Si(111):H (1 H per top Si), etch step (*Si)Si(OH)3 + H2O(g) → *SiH + Si(OH)4(g) (H2O breaking the last Si-Si back bond; once the site has reacted with 2 H2O), 1.15 nm² cell | r2SCAN+rVV10 (remark: its k-points omit Γ, so the gap may be too wide; may include the relief of strain in an etched pit) | theoretical post-step slab gap (thin slab, incl. surface states, free of gaseous products) 1.50 eV
α-quartz SiO₂(0001) slab at a geminal hydroxyl coverage of 9.7 OH/nm², etch step (*O)2Si(OH)2 + H2O(g) → (*O)Si(OH)3 + *OH (H2O breaking the Si-O back bond, with a neighbouring group of the surface as the proton's relay), 1.44 nm² cell | HSE06-D3(BJ)//r2SCAN+rVV10 | theoretical E_gap (thin slab, incl. surface states, before reaction) 7.64 eV | E_HOMO (slab, before reaction, vs. vacuum) -9.30 eV | pre-reaction lowest unoccupied energy level of the slab with respect to vacuum -1.66 eV | theoretical thin-slab band gap including surface states at the transition state 6.91 eV | theoretical band gap of the thin slab with adsorbed products, including surface states 7.54 eV